LaPb(001) in I4$_{1}$/amd, 5.5 Å film / r2SCAN+SOC / E$_{vac}$ − E$_{F}$ 2.69 eV
InAl3P4 in P-4m2, neutral In vacancy, 64-atom cell, from the pure elements / r2SCAN / formation energy E$_{f}$ 4.50 eV
IrCo$_{3}$Si$_{2}$ in Pmc2$_{1}$, neutral Ir on the Co site (next to 4 Si), 24-atom cell, from the pure elements / r2SCAN / formation energy E$_{f}$ 0.00 eV
InGeO$_{3}$ in P$\bar{3}$1m, substitutional Pb on the Ge site, 1 in 6 / PBEsol / energy of substitution 2.16 eV
Sc3Hf4Zr4 in Immm / HSE03 / theoretical VBM–CBM gap 0.00 eV
LiVTiSe$_{4}$ in Cm / HSE06 (remark: doubtful: it includes the strain energy of another functional's geometry) / ΔE$_{f}$ -1.26 eV per atom
Hf8Sn in I4/mmm, (100) surface, 14.2 Å film / OFR2 (remark: doubtful: it includes the strain energy of another functional's geometry) / surface energy γ 2.15 J m⁻²
MgSc$_{5}$Ni$_{4}$ in P4/mmm / MACE-MPA-0 (machine-learned potential) (remark: without LO-TO splitting) / maximum zone-center phonon frequency (no LO-TO splitting) 241 cm^-1
ordered Hf$_{0.5}$Ti$_{0.5}$NbO$_{4}$ in Pmm2, neutral Ti on the Nb site (site 1 of 2), 24-atom cell, from the pure elements / PET-MAD-S 1.6 (machine-learned potential) / formation energy E$_{f}$ -1.74 eV
KRbZrCl$_{4}$Br$_{2}$ in I$\bar{4}$ / HSE06 / energy of mixing ΔE$_{mix}$ (reference states: Rb$_{2}$ZrCl$_{4}$Br$_{2}$ and K$_{2}$ZrCl$_{4}$Br$_{2}$, both in space group I4/m) 0.845 meV atom⁻¹
GaBiO$_{4}$(100) in Cmmm, 9.9 Å film / PBEsol+D3 / E$_{vac}$ − E$_{F}$ 7.04 eV
Nb2W, (001) film, about 10 Å thick, with Ta for the outermost Nb / PBEsol / mean NN distance 2.719 Å / thickness d from the bottommost to the topmost atom 7.872 Å / substituent–host NN distance in the slab 2.696 Å
Zr$_{2}$IrP(010) in P2$_{1}$/m, 5.7 Å film / SG4 / DOS near E$_{F}$ (about ±0.2 eV) 0.899 states/eV per atom
ordered Sn$_{0.2}$Ge$_{0.8}$S$_{0.4}$Te$_{0.6}$(11$\bar{2}$0) in R3m, 6.1 Å film / LDA (remark: doubtful: it includes the strain energy of another functional's geometry) / surface energy γ 0.54 J m⁻²
CoNi$_{2}$Sb in P4/mmm / r2SCAN / a 3.651 Å / unit cell dimension c 3.725 Å
ZrTa2Ru4Ga in C2/m / mTASK / DOS near E$_{F}$ (about ±0.4 eV) 0.570 states/eV per atom